First-principles data

ScBiAl2O6 [R3, rhombohedral] by GGA-PBEsol (remark: doubtful: it includes the strain energy of another functional's geometry) -> formation energy referenced to the R3c phases of BiAlO3 and ScAlO3 39.58 meV per atom